Simulation summary

Within DD-r2SCANH, CsHgRbTe [P4/nmm] is found to have a computed energy band gap of 3.0 eV.
Within SOGGA11, C10H6O6 [C2/c] is found to have an electron band mass of 4.26 m_0.